1. rhombohedral WNa₃O₃F₃ in R3, +2.4% strain along the [0001] axis, no transverse cell relaxation: DFT-LDA calculated smallest valence-to-conduction band gap at the same k-point 4.706 eV
2. CsScGeBr6 in P312, +1.5% shear strain between [11-20] and [0001]: AM05 calculated smallest valence-to-conduction band gap at the same k-point 2.756 eV
3. ScZr2MgN in P4/mmm, +0.8% biaxial strain in the (001) plane: HISS D(E) averaged from about 0.2 eV below to about 0.2 eV above E_F 0.364 states/eV per atom, ΔE vs. the undeformed cell 2.233 meV/atom, direction-averaged in-plane stress σ_ip (positive for tension) 2.360 GPa
4. MgHfPt4Zn2 in P4/mmm: DFT (PBEsol) D(E) averaged from about 0.2 eV below to about 0.2 eV above E_F 0.304 states/eV per atom, c11 293.2 GPa, c12 97.66 GPa, c13 131.0 GPa, c33 324.4 GPa, c44 72.06 GPa
5. hcp Ti, -2.4% equibiaxial strain in (101̄0): DFT (r2SCAN) lattice constant c 4.523 angstrom, density 4.714 g/cc, average nearest-neighbor distance 2.798 angstrom, minimum first-shell coordination distance d_min of Ti 2.798 angstrom, largest Ti–ligand distance in the first coordination shell 2.970 angstrom, strain component in the direction normal to (101̄0) 2.325 % [expt.: unstrained Ti (hcp (A3), P63/mmc): a = 2.95, c = 4.7 Å; unstrained Ti (α, hcp, P63/mmc): density 4.51 g/cm³ (293 K)]
6. TaTe2H in R3m: rVV10 average electron effective mass 0.45 m_0
7. Ga2Al2As3Sb in Cmm2: GFN1-xTB (tight binding) volume 23.9 A^3/atom
8. AlCl3 in R-3, at 3 GPa: DD-RSH-CAM calculated band gap 8.55 eV
9. tetragonal Al₄CuMo in I4/mmm: WC D(E) averaged from about 0.2 eV below to about 0.2 eV above E_F 0.158 states/eV per atom
10. CrB-type ScSi in Cmcm: r²SCAN+SOC D(E) averaged from about 0.2 eV below to about 0.2 eV above E_F 0.485 states/eV per atom, average Fermi velocity 4.608 10⁵ m/s
11. rhombohedral HfFeF₆ in R3̄m: DFT (r2SCAN) volume 16.6 A^3/atom
12. tetragonal SnCd₄S₅ in I4/mmm: hybrid DFT (HSE06) volume 21.1 A^3/atom